Calculated properties

- NbTaSrBaO<sub>6</sub> [#216]: DFT-LDA (remark: doubtful: the cell and its end members may not have kept one structure) enthalpy of mixing ΔH<sub>mix</sub> from the Fm-3m end members Ba<sub>2</sub>TaNbO<sub>6</sub> and Sr<sub>2</sub>TaNbO<sub>6</sub> 2.918 meV atom⁻¹